Computed values

Calculations on an oxygen vacancy (V$_{O}$) in Cd1 Cs1 O9 P3 [#62] (Wyckoff position 4c at (0.36, 0.25, 0.57)) with r2SCAN with HSE06 band edges (remark: further charges may be stable) yield a (+2/0) defect level above the top of the valence band of 2.09 eV and a (+2/0) defect level below the bottom of the conduction band of 4.33 eV.
With DD-RSH-CAM, we obtain for cadmium on the barium site (Cd$_{Ba}$) in Ba2 Cd2 Cu2 S5 [#12] a (+1/0) defect level above the top of the valence band of 0.76 eV, a donor ionization energy (+1/0) of 2.01 eV, an acceptor ionization energy (0/-1) of 2.06 eV, a (0/-1) defect level below the bottom of the conduction band of 0.71 eV, a (-1/-2) defect level above the top of the valence band of 2.23 eV and a (-1/-2) defect level below the bottom of the conduction band of 0.54 eV.
Calculations on carbon replacing oxygen (C$_{O}$) in strontium metagermanate (SrGeO$_3$) [#2] (2i site at (0.31, 0.63, 0.67)) with r2SCAN with HSE06 band edges yield an acceptor ionization energy (0/-1) of 2.99 eV and a (0/-1) defect level below the bottom of the conduction band of 2.26 eV.
Calculations on a magnesium vacancy (V$_{Mg}$) in Hg1 Mg3 S4 [#31] (on the 4b lattice site at 0.25, 0.67, 0.0) with hybrid DFT (HSE06) (remark: further charges may be stable) yield a (+4/+2) defect level above the top of the valence band of 0.27 eV and a (+4/+2) defect level below the bottom of the conduction band of 2.95 eV.
Calculations on bromine replacing sulfur (Br$_{S}$) in arsenopyrite-type RuSbS with DD-RSH-CAM yield a (+1/0) defect level above the top of the valence band of 0.59 eV, a donor ionization energy (+1/0) of 0.72 eV, an acceptor ionization energy (0/-1) of 0.87 eV and a (0/-1) defect level below the bottom of the conduction band of 0.44 eV.
With r2SCAN with HSE06 band edges, we obtain for tungsten replacing niobium (W$_{Nb}$) in Nb2 O13 Se4 [#7] (site 2a: 0 0.0 0) a (+1/-1) defect level above the top of the valence band of 2.76 eV and a (+1/-1) defect level below the bottom of the conduction band of 0.96 eV.
With hybrid DFT (HSE06), we obtain for a hydrogen interstitial (H$_{i}$) in Ag1 P1 Sr1 [#194] (remark: further charges may be stable) a (+1/-1) defect level above the top of the valence band of 0.04 eV and a (+1/-1) defect level below the bottom of the conduction band of 0.85 eV.
Calculations on the vacancy–zirconium complex (V$_{O}$–Zr$_{Ga}$) in beta-gallium sesquioxide with DFT (r2SCAN) (remark: Zr_Ga–v_O(+3) is lower with its parts further apart) yield a (+3/+1) defect level above the top of the valence band of 1.55 eV.